First-principles data

bare monoclinic HfO2(001), intact adsorbed TaCl5, coverage 0.95 per nm² | r2SCAN on r2SCAN+rVV10 geometries (remark: the surface is metastable, as it has a lower form; at best metastable, as a reacted form is lower) | change in vacuum level on adsorption (after minus before): 0.23 eV
SiHCl3 adsorbed on Si0.5Ge0.5(100), with OH on each dimer's Si and H on its Ge, on alternate sides of the row, coverage 0.82 per nm², reacted: split into SiOHCl3 (with OH from the surface, unbound) and H (on Si), 1 Si-H bond opened | ωB97M-V//r2SCAN+rVV10 (remark: not checked against measurements; one random arrangement of the alloy; other products may be lower) | reactive chemisorption energy, gas-phase reference (negative = exothermic): -1.05 eV
rearranged amorphous Al2O3 with OH, then modified by replacing OH with F (5.4 per nm²), recoil ejection of AlF from the surface, Al at z_top − 2.24 Å (z_top = highest atom), AlF kicked as one unit along the outward normal with its shared ligands, bonded to the surface via 3 Al-O and 1 F-Al, A = 1.11 nm², T = 0 K, 21.57 eV recoil, single trajectory, fragment = kicked atoms + ligands that went with them − any that came off | r2SCAN molecular dynamics (remark: a learned potential made the glass) | magnetic moment within the departing fragment's atomic spheres at 52.05 fs: 0.00 μ_B | magnetic moment within the departing fragment's atomic spheres at 75.19 fs: 0.00 μ_B
H3PO4-mediated Si–O bond cleavage of Si(OH)3-OH in water, no additional explicit waters, 1 M etchant, associative alternative to the lowest path found | PBE0-D3(BJ)/SMD//B3LYP-D4 (remark: this method missed its lab check) | effective activation Gibbs energy at 25 °C (maximum rise above the lowest preceding minimum, reactants included): 56.2 kJ mol⁻¹